According to DFT-PBEsol, a platinum dopant on a palladium site (Pt_Pd) in hexagonal Co₃Pd (P6̄m2) (11.1% Pt) has a lattice constant a of 2.567 Å, a lattice constant c of 8.144 Å, a mean distance from the doped site to its 12 nearest neighbours of 2.595 Å and a change in volume per atom of 0.270 %.
According to PET-OMAD-S (machine-learned potential), the (100) surface of MoSiO4 (Cmmm) (9.5 Å film) has a surface energy of 1.8 J/m².